Computed values

Formula  Symmetry  Method  Calculated energy gap [eV]
AlICl2  C2/m  r²SCAN+rVV10  4.32
GaAlN2  Pna2_1  G0W0 with spin-orbit coupling  4.94